Computed values

With r2SCAN, we obtain for the Cl-H pair (Cl off-centre on a vacant Ru site and interstitial H) in Ru (P63/mmc) (96-site supercell, 3.47 Å apart, sharing no host neighbours, Cl beside 3 Ru, H beside 6 Ru) a minimum H-Ru distance of 1.91 Å.